Computed values

Calculations on monoclinic In$_3$BiSSeTe$_4$ in Cm with PET-MAD-S 1.6 (machine-learned potential) (remark: doubtful: it includes the strain energy of another functional's geometry) yield an enthalpy of mixing ΔH$_{mix}$ from the Cm end members In$_4$SSeTe$_4$ and Bi$_4$SSeTe$_4$ of -2.412 meV atom⁻¹.